r2SCAN with HSE06 band edges predicts that Al vacancy in AlGeO3 (P-31m) has a no. of unpaired e⁻ (charge -2) of 1 and a no. of unpaired e⁻ (charge -3) of 0.00.
r2SCAN with HSE06 band edges gives an Al self-interstitial in orthorhombic Li3AlF6 (remark: further charges may be stable) a no. of unpaired e⁻ (charge +3) of 0.00, a no. of unpaired e⁻ (charge +1) of 0.00, a no. of unpaired e⁻ (charge 0) of 1, a no. of unpaired e⁻ (charge -1) of 0.00, a no. of unpaired e⁻ (charge -2) of 1 and a no. of unpaired e⁻ (charge -3) of 0.00.
r2SCAN with HSE06 band edges predicts that interstitial O in BaGeO3 (P212121) has a no. of unpaired e⁻ (charge +2) of 0.00, a no. of unpaired e⁻ (charge +1) of 1, a no. of unpaired e⁻ (charge 0) of 0.00, a no. of unpaired e⁻ (charge -1) of 1 and a no. of unpaired e⁻ (charge -2) of 0.00.
r2SCAN with HSE06 band edges predicts that a Ni dopant on a Ta site in Ta3N5 (Cmcm) (site 8f at 0 0.13 0.56) (remark: further charges may be stable) has a no. of unpaired e⁻ (charge -1) of 0.00, a no. of unpaired e⁻ (charge -2) of 1 and a no. of unpaired e⁻ (charge -3) of 2.
r2SCAN with HSE06 band edges gives Mg vacancy in Mg2AsN3 (Cmc21) (remark: further charges may be stable) a no. of unpaired e⁻ (charge 0) of 0.00, a no. of unpaired e⁻ (charge -1) of 1 and a no. of unpaired e⁻ (charge -2) of 0.00.
r2SCAN with HSE06 band edges predicts that a vacant O site in Na3SbO3 (I-43m) (remark: further charges may be stable) has a no. of unpaired e⁻ (charge +2) of 0.00, a no. of unpaired e⁻ (charge +1) of 1 and a no. of unpaired e⁻ (charge 0) of 0.00.
r2SCAN+rVV10 with HSE06 band edges gives an O dopant on a Se site in BaSe3 (P-421m) (site 4e at 0.19 0.69 0.48) a no. of unpaired e⁻ (charge +1) of 1, a no. of unpaired e⁻ (charge 0) of 0.00 and a no. of unpaired e⁻ (charge -2) of 0.00.
r2SCAN with HSE06 band edges predicts that a vacant O site in Sc2O2S (P63/mmc) (remark: further charges may be stable) has a no. of unpaired e⁻ (charge +2) of 0.00, a no. of unpaired e⁻ (charge +1) of 1 and a no. of unpaired e⁻ (charge 0) of 0.00.
r2SCAN with HSE06 band edges predicts that a S antisite on the Al site in chalcopyrite AgAlS2 has a no. of unpaired e⁻ (charge +1) of 0.00, a no. of unpaired e⁻ (charge 0) of 1, a no. of unpaired e⁻ (charge -1) of 0.00, a no. of unpaired e⁻ (charge -2) of 1 and a no. of unpaired e⁻ (charge -3) of 0.00.
r2SCAN with HSE06 band edges gives a Li dopant on a Mg site in Mg4CdS5 (I-4m2) (site 4e at 0 0 0.4) a no. of unpaired e⁻ (charge +1) of 0.00, a no. of unpaired e⁻ (charge 0) of 1 and a no. of unpaired e⁻ (charge -1) of 0.00.
r2SCAN with HSE06 band edges predicts that interstitial O in Sr2Al2O5 (Ima2) (remark: further charges may be stable) has a no. of unpaired e⁻ (charge -1) of 1 and a no. of unpaired e⁻ (charge -2) of 0.00.
r2SCAN+rVV10 with HSE06 band edges predicts that a Co dopant on a Cd site in Cd4TeSe3 (R3m) (site 3a at 0 0 0) has a no. of unpaired e⁻ (charge 0) of 3.
r2SCAN with HSE06 band edges predicts that a La dopant on a Ba site in BaSbO2Cl (Cmcm) (remark: further charges may be stable) has a no. of unpaired e⁻ (charge +1) of 0.00 and a no. of unpaired e⁻ (charge 0) of 1.
r2SCAN with HSE06 band edges gives a N dopant on an O site in BiCuW2O8 (P-1) (site 2i at 0.46 0.3 0.52) (remark: further charges may be stable) a no. of unpaired e⁻ (charge 0) of 1 and a no. of unpaired e⁻ (charge -1) of 0.00.
r2SCAN with HSE06 band edges gives a vacant Cl site in Tm4O4(BO3)Cl (P21/c) (remark: further charges may be stable) a no. of unpaired e⁻ (charge +1) of 0.00, a no. of unpaired e⁻ (charge 0) of 1 and a no. of unpaired e⁻ (charge -1) of 0.00.
r2SCAN+rVV10 with HSE06 band edges gives interstitial Cl in DyAl3Cl12 (P3112) a no. of unpaired e⁻ (charge +1) of 0.00, a no. of unpaired e⁻ (charge 0) of 1 and a no. of unpaired e⁻ (charge -1) of 0.00.